transition-state theory on r²SCAN+rVV10 (no better than guessing on published processes) gives the initial uptake of bis(ethylcyclopentadienyl)ruthenium after the inhibitor butanethiol (100 Pa; a full layer wherever it stays) on wurtzite CoO(0001) with 5.7 bridging OH per nm² (a model of cobalt's native oxide) versus methylated amorphous SiO2 (a model of SiOCH), with 2.8 Si-CH3 and 1.4 OH per nm² (p$_{precursor}$ = 10 Pa) (remark: this method missed its lab check on sticking probabilities; first steps on ideal surfaces, not a film's selectivity; one patch of a glass that a learned potential made; the slab may have a lower form; this approach missed its lab check on selectivity; uptake on SiOCH may be too high; uptake on oxidised Co may be too low) a decades of uptake selectivity, oxidised Co over SiOCH, at 250 °C of -43.9 and a decades of uptake selectivity, oxidised Co over SiOCH, at 350 °C of -37.7.
LAK gives Lu$_3$Pd$_2$Ga$_9$ in Immm, No. 71 (relaxed using the r2SCAN functional, a the shortest axis and c the longest) a ballistic conductance per unit area across the (111) plane of 0.217 ×10¹⁵ S/m².
rev-vdW-DF2 gives O$_2$ adsorbed on the Pt(111) surface (remark: this method missed its lab check) an adsorbate binding energy (negative = attractive) of -0.86 eV and an E$_f$ (vs. H$_2$O(g), H$_2$(g)) of 3.99 eV.
ωB97X-D3(BJ) predicts that the bimolecular oxidative-addition reaction between Ru(CO)$_4$(g) and CH$_3$OH(g) producing RuH(CH$_3$O)(CO)$_4$(g) has an entropy of activation at 298 K and 1 bar (singlet pathway, from separated reactants) of -166.4 J/(mol K) and a zero-point vibrational energy contribution to the enthalpy of activation from separated reactants along the singlet path of -6.9 kJ mol⁻¹.